Computed values

With harmonic transition-state theory on r²SCAN+rVV10//rev-vdW-DF2, we obtain for AlH(CH3)2Cl* dissociating to AlH(CH3)Cl* + CH3* on Al/Cu-terminated θ-CuAl2 (101) (remark: the same calculation in rev-vdW-DF2 missed its lab check on barriers; a bond is so stretched that an adsorbate may be little more than its pieces; the barrier may be far too high, as the path may not begin at the reactant's lowest pose) a log10 of the forward rate constant in s⁻¹ (200 °C) of 0.7, a log10 of the forward rate constant in s⁻¹ (300 °C) of 2.7 and a log10 of the forward rate constant in s⁻¹ (400 °C) of 4.2.

Calculations on an ordered monolayer of the phosphonic acid C8H19O3P (R-PO(OH)2 → RPO3H* + ½ H2, R = octyl) on bare Ni(111) with BEEF-vdW on rev-vdW-DF2 geometries (remark: not checked against measurements; a small difference, which magnifies errors) yield a reaction energy per added molecule (on going from 3.21 to 3.85 per nm², negative if favourable) of -0.6 eV and a reaction energy per added molecule (on going from 3.85 to 4.81 per nm², negative if favourable) of -2.4 eV.

With DFT-PBEsol, we obtain for vacancy-compensated Sr-doped Pca2₁ HfO2, Sr on 6.25% of cation sites and vacancies on 3.12% of O sites (0% biaxially strained (001) film, disorder represented by a single Hf30Sr2O62 SQS, concerted polarization flip, polar and spacer layers exchanging roles) (remark: not checked against measurements) a switching barrier of 69.8 meV per formula unit, an energy of the reversed state relative to the start, with the dopants left in place of 53.6 meV per formula unit and a spontaneous polarization (half the charge switched along c) of 46.4 μC/cm².

Calculations on SiH2(GeH3)–OH + H3O⁺(aq) (Si–O acid hydrolysis, SiGe cluster model) (1 M etchant, 3 more waters treated explicitly, associative channel) with ωB97M-V/C-PCM//B3LYP-D4 (remark: this method missed its lab check; the change with temperature is unreliable; probably too high, as the hydronium must stay beside the bond) yield a log10 of the Eyring rate per bond in s⁻¹ (80 °C, 1 mol/L of etchant) of 4.6 and a log10 of the Eyring rate per bond in s⁻¹ (160 °C, 1 mol/L of etchant) of 4.6.

With DFT (r2SCAN), we obtain for C at a vacancy trap on the Ta sublattice of TaSi2 (#180) (C–Si coordination number 4, E_f(V_Ta) included, reference states: diamond and elemental Ta) (remark: not checked against measurements) a solution energy (without zero-point energy) of 5.80 eV.

With hybrid DFT (HSE06), we obtain for the indium–calcium complex (InGa–CaGa) in beta-Ga2O3 (#12) (charge 0, spin 1/2, on the Ga site with 6 O at a mean 2.00 Å and the Ga site with 6 O at a mean 2.00 Å, about C1 symmetry, nucleus: In with 6 O at 2.08 to 2.21 Å, part of the defect, 5.03 Å from the atom with the most spin) (remark: the isotropic part lacks core polarization) a principal ¹¹⁵In hyperfine value (smallest in size) of -2.23 MHz, a principal ¹¹⁵In hyperfine value (middle in size) of -2.92 MHz and a principal ¹¹⁵In hyperfine value (largest in size) of -2.93 MHz.

With DFT (r2SCAN), we obtain for an In atom (bonded to 5 O; 3.41 Å from the defect) at interstitial H (charge -1; as H on metal; nearest metals Zn at 1.6 Å, In at 1.8 Å, Zn at 2.3 Å, Zn at 3.3 Å and In at 3.4 Å) in non-crystalline In-Zn oxide of metal composition In:Zn = 1:2 (remark: such values missed their lab check, which had only other elements; a learned potential made the glass; usually not the lowest form at this charge; the sign means little, as η is near 1) a quadrupole coupling C_Q of ¹¹⁵In of -222 MHz and a field-gradient asymmetry η of 0.92.

Calculations on a surface Co atom (bonded to H and 9 Co; 0.1 Å above the adsorbate-free surface's top heavy atom) beside intact adsorbed SiH(NMe2)3 on Co(0001) (clean surface) (adsorbed at a surface density of 1.19 × 10¹⁴ per cm²) with r²SCAN ΔSCF on r²SCAN+rVV10 geometries (remark: its lab check passed, but had no case like this; its calibration, in a metal, may not carry over; at best metastable, as a reacted form is lower; about the mean of a spin-split line) yield a core-level Co 2p3/2 binding energy (from the Fermi level, calibrated to one measured line) of 778.30 eV.